Within DD-PBE0 on HSE06 geometries, P on Si's site next to a vacancy of O in ZrSiO4 (I41/amd) (charge 0, spin 1/2, about Cs symmetry, nucleus: P with 3 O at 1.60 to 1.63 Å, part of the defect, 3.08 Å from the atom with the most spin) (remark: the isotropic part lacks core polarization) is found to have an isotropic ³¹P hyperfine coupling constant of 952 MHz and an anisotropic part of the ³¹P hyperfine tensor, (A∥ − a_iso)/2 of 22.9 MHz.
Within r2SCAN ΔSCF on r2SCAN+rVV10 geometries, an F atom (in a molecule with no bond to the surface; bonded to Br) of intact adsorbed BrF3 on α-cristobalite SiO2(101) with 4.9 single silanols per nm² (coverage 0.61 per nm²) (remark: its lab check passed, but had no case like this; less sure, as electrons probably drifted into a level that the hole pulls down) is found to have a BE(F 1s) relative to E_vac of the surface prior to adsorption (single-line experimental calibration) of 692.17 eV.
An O atom (bonded to 4 Zn; 3.04 Å from the defect) at interstitial H (charge -1; as a hydroxyl; nearest metals Zn at 2.3 Å, Zn at 2.3 Å, Zn at 2.5 Å, Zn at 2.6 Å and Zn at 2.8 Å) in amorphous In-Ga-Zn oxide (In:Ga:Zn = 2:1:3) was studied in r²SCAN (remark: not checked against measurements; a learned potential made the glass; metals trap two of the electrons, and in HSE06 such forms are almost never as stable as charge +1; includes a lasting rearrangement of the glass; without the cell's charged background, about 0.2 eV higher per unit of positive charge; with the core hole its sign may differ), where its O 1s binding energy shift in the initial-state approximation, relative to the O mean in the pristine film equals -0.10 eV and its change in the atom's initial-state O 1s binding energy on introducing the defect equals -0.15 eV.
A complex of chlorine at the oxygen position and magnesium at the gallium position (Cl_O–Mg_Ga) in monoclinic Ga2O3 (charge +1, spin 1/2, on the O site with 3 Ga at a mean 1.91 Å and the Ga site with 6 O at a mean 2.00 Å, about C1 symmetry, nucleus: Ga with 4 O at 1.81 to 1.92 Å, 1.92 Å from the atom with the most spin) was studied in DD-PBE0 on HSE06 geometries (remark: the isotropic part lacks core polarization), where its A_iso(⁶⁹Ga) equals -78.2 MHz and its axial hyperfine coupling constant b of ⁶⁹Ga (with A∥ = a + 2b) equals 2.27 MHz.
Within r²SCAN, hydrogen interstitial (H_i) in amorphous In-Sn oxide with In:Sn = 5:1 (155-atom sample no. 6, Fermi level at the conduction band minimum, against ½H2) (remark: a learned potential made the glass; the activation energy is too high, to judge by measurements on In-Ga-Zn oxides) is found to have a ΔE_f(min) + ΔE_m(long-range) for charge state +1 of -0.54 eV.
the elementary step Ir(C2H4)(acac)* → Ir(C2H4)* + acac* over the Ir(100) slab (acac: acetylacetonate) was studied in RPBE//rev-vdW-DF2 (remark: this method puts whole depositions too far uphill), where its reaction energy at infinite separation of the adsorbed species equals -0.33 eV.
the reaction Ru(acac)2(CO)2* + H* → Ru(acac)(CO)2* + Hacac* on Ru(10-11) (Hacac: acetylacetone (enol), acac: acetylacetonate) was studied in optB88-vdW//rev-vdW-DF2 (remark: the same calculation in rev-vdW-DF2 missed its lab check; the path may rise further; the barrier may be far too high, as the path may not begin at the reactant's lowest pose; only an estimate, as no saddle converged), where its activation energy relative to the separately adsorbed reactants equals 1.63 eV.
Within r2SCAN+rVV10, the removal of one surface atom as Cu(g) on initially clean Cu(100) after adsorption of 11.8 F atoms per nm² (1.01 nm² cell) (remark: not checked against measurements; a rebuilt layer, which a real surface needn't reach; an upper bound) is found to have an E_rem, lowest value among the sites found, any ligands sourced from the surface of 4.34 eV.